Sc2Ir3Ga in Cmmm, (151) surface by r2SCAN => work function Φ 4.17 eV